| Crystal | Space group | System | Theory | Mean surface energy γ [J m-2] | Isotropic part of the mean tensile surface stress [N/m] |
|---|---|---|---|---|---|
| Ag₂Ga₂TeSe₃(20-1) slab | C2, No. 5 | Ag termination above Se and, on the other side, Se termination above Ga | r2SCAN+rVV10 | 0.45 | 0.0 |
| Ca₃YV₄O₁₂(001) slab | Pm, No. 6 | 2 O termination above Y and, on the other side, 2 O termination above Ca, O, 2 V, O, Ca, 2 O and 2 O | DFT-r2SCAN | 1.34 | -0.3 |
| CaZnGe(10-10) slab | P-6m2, No. 187 | a half layer of Ca termination above ZnGe₂ and, on the other side, a half layer of Ca termination above Zn₂Ge | DFT-r2SCAN | 1.22 | 0.1 |
| Ni₄Sn₃Sb(001) slab | Pmm2, No. 25 | Sn termination above 2 Ni and, on the other side, Sb termination above 2 Ni | DFT-r2SCAN | 1.21 | -0.2 |
| LaMoAsO(001) slab | P4/nmm, No. 129 | As termination above 2 Mo and, on the other side, La termination above 2 O | DFT-r2SCAN | 1.36 | 0.1 |
| ErNiSi₃(001) slab | Cmmm, No. 65 | NiSi₂ termination above ErSi and, on the other side, ErSi termination above NiSi₂ | DFT-r2SCAN | 1.83 | 1.4 |
| Ca2PtRhO6 | C2/m | (001) surface, ending in O over Rh and, on the other side, ending in CaO over O | DFT-r2SCAN | 1.61 | 0.1 |
| Fe₇Co(011) slab | Immm, No. 71 | a half layer of Fe termination above Fe, Fe, Fe, Fe, Fe and Co and, on the other side, a half layer of Fe termination above Fe and Co | DFT-r2SCAN | 2.63 | 2.1 |
| antiperovskite Fe₃RhN(110) slab | - | a half layer of Fe termination above FeRhN | DFT-r2SCAN | 2.12 | 0.3 |
| PrV₂Al₂₀(111) slab | Fd-3m, No. 227 | 3 Al termination above VAl₃ and, on the other side, Pr termination above 3 Al | DFT-r2SCAN | 1.07 | 2.5 |
| Eu₃Pd₄As₄(001) slab | Pmmm, No. 47 | Pd termination above As and, on the other side, Eu termination above As | DFT-r2SCAN | 1.07 | 0.1 |
| In₃AsSe₃(20-1) slab | Cm, No. 8 | Se termination above In and, on the other side, In termination above As | r2SCAN+rVV10 | 0.57 | 0.3 |
| Y₆In₂O(110) slab | Fm-3m, No. 225 | 4 Y termination above Y₂In₂O and, on the other side, Y₂In₂O termination above 4 Y | DFT-r2SCAN | 1.16 | 1.3 |
| GdFe₄Al₈(101) slab | I4/mmm, No. 139 | Al termination above Fe₂Al₂ and, on the other side, Al termination above GdFe₂Al₂ | DFT-r2SCAN | 1.81 | 0.4 |
| ZrAuGa(10-10) slab | P-6m2, No. 187 | a half layer of Au termination above Ga and, on the other side, a half layer of Au termination above Zr | DFT-r2SCAN | 1.89 | 2.4 |
| In3AsTe3 | Cm | (100) surface, ending in half a plane of In over 2 Te and, on the other side, ending in half a plane of In over Te | r2SCAN+rVV10 | 0.53 | 0.5 |
| ScIr₃B₄(11-20) slab | P6₃/m, No. 176 | a half layer of B termination above Sc₂B₂ and, on the other side, a half layer of B termination above Ir | DFT-r2SCAN | 2.63 | 2.7 |
| FeRuO₄(11-1) slab | P2₁/c, No. 14 | 0.75 O (out of O) termination above FeRuO₂ and, on the other side, 0.25 O (out of O) termination above O | DFT-r2SCAN | 1.07 | 1.9 |
| CaPd₂P₂(001) slab | I4/mmm, No. 139 | a half layer of P termination above Ca and, on the other side, a half layer of P termination above 2 Pd | DFT-r2SCAN | 1.02 | 1.0 |
| CsCl-type VRu(100) slab | - | Ru termination above V and, on the other side, V termination above Ru | DFT-r2SCAN | 2.64 | 2.5 |
| Ba4IrO6 | R-3c | (10-11) surface, ending in half a plane of Ba over 2 O and, on the other side, ending in half a plane of Ba over O | DFT-r2SCAN | 1.01 | 0.1 |
| ScIr₂Ga(100) slab | P4/mmm, No. 123 | IrGa termination above ScIr and, on the other side, ScIr termination above IrGa | DFT-r2SCAN | 2.22 | 3.7 |
| NdOs₄P₁₂(211) slab | Im-3, No. 204 | P termination above NdOs₂ and, on the other side, P termination above P, P, P and Os₂P₂ | DFT-r2SCAN | 1.86 | -0.2 |
| NbW₄Mo₃(001) slab | Pmmm, No. 47 | NbW termination above WMo and, on the other side, WMo termination above WMo and WMo | DFT-r2SCAN | 3.14 | 3.9 |